Within r2SCAN+U shifted to the HSE06 gap, monoclinic MgMn3CrO8 in C2/m is found to have a computed absorption edge offset above E_g of 0.60 eV, a photon energy at which the direct absorption coefficient reaches 10 μm⁻¹ of 4.23 eV, an optical absorption coefficient for vertical transitions at a wavelength of 589 nm of 0.00 per μm and a photovoltaic efficiency limit of a 0.5 μm film from direct optical transitions of 9.3 %.